Computed values

Within PET-OMat-S (machine-learned potential), Cs2TlCl5 [I4mm] is found to have a lowest Γ-point phonon frequency excluding acoustic modes (imaginary reported as negative) of 12.12 cm⁻¹. Pb2ScTaO6 [P4/mmm] was studied in GGA-PBEsol, where its lowest Γ-point phonon frequency excluding acoustic modes (imaginary reported as negative) equals -132.5 cm⁻¹. HfCu₂Zn [P4/mmm, tetragonal] was studied in BEEF-vdW, where its lowest Γ-point phonon frequency excluding acoustic modes (imaginary reported as negative) equals 116.1 cm⁻¹. Ru₇PtNi₂ [P3m1, trigonal] was studied in PET-OMat-S (machine-learned potential), where its lowest Γ-point phonon frequency excluding acoustic modes (imaginary reported as negative) equals 41.86 cm⁻¹. Within r²SCAN+D3(BJ), C₆H₈N₂ [P2₁/c, monoclinic] (external pressure of 3 GPa) is found to have a lowest Γ-point phonon frequency excluding acoustic modes (imaginary reported as negative) of 89.04 cm⁻¹. Ir₆GaAl₅ [Cmmm, orthorhombic] was studied in GGA-PBEsol, where its lowest Γ-point phonon frequency excluding acoustic modes (imaginary reported as negative) equals 102.1 cm⁻¹. Within GGA-PBEsol, ordered ScSe₀.₂S₀.₈ [Immm, orthorhombic] is found to have a lowest Γ-point phonon frequency excluding acoustic modes (imaginary reported as negative) of 82.43 cm⁻¹. Within HSE, LaAu₄In₃ [P4/mmm, tetragonal] is found to have a lowest Γ-point phonon frequency excluding acoustic modes (imaginary reported as negative) of -41.59 cm⁻¹.